Computed values

Formula & Space group & System & Theory & Remark & Result \\
\hline
brannerite-type MgV$_2$O$_6$ & C2/m & small hole polaron & DFT-r2SCAN & - & energy gain upon self-trapping 0.46 eV; level energy relative to the VBM (E − E$_{VBM}$) 1.82 eV; lattice distortion energy 1.36 eV; hopping activation energy E$_a$ 0.22 eV \\
ZrW$_2$O$_8$ & P2$_1$3 & small hole polaron & DFT-r2SCAN & - & energy gain upon self-trapping 1.04 eV; level energy relative to the VBM (E − E$_{VBM}$) 2.64 eV; lattice distortion energy 1.60 eV \\
Cu$_2$MgSiS$_4$ & Pmn2$_1$ & small hole polaron & DFT-r2SCAN & no self-trapped carrier was found & energy gain upon self-trapping 0.00 eV \\
ZnP$_4$ & P4$_1$2$_1$2 & electron trapped by its own lattice distortion & DFT-r2SCAN & no self-trapped carrier was found & energy gain upon self-trapping 0.00 eV \\